Crystal & Symmetry & Case & Functional & Remark & Result \\
\hline
Ruddlesden-Popper Sr2TiO4 & I4/mmm & -3% biaxial strain in the (001) plane, other dimensions held & GGA-PBEsol & doubtful & hole effective mass (harmonic mean over directions) 1.348 m_e \\
B1 niobium carbide & - & under 7.5 GPa & r²SCAN & - & N(E) within ~0.2 eV of E$_F$ 0.344 states/eV per atom; Fermi velocity averaged over the Fermi surface 8.592 10⁵ m/s; intraband plasma frequency ω$_p$ (isotropic average) 7.797 eV; ρ$_{0λ}$ averaged over transport directions 7.047 10⁻¹⁶ Ω m² \\
CaCd & Pm-3m & on the lattice of SrCd & GGA-PBEsol & - & K$_0$ 16 GPa \\
ScAlN2 & P4/mmm & -1% uniaxial strain along [110] & GGA-PBE & - & CBM effective mass 0.23 m_e \\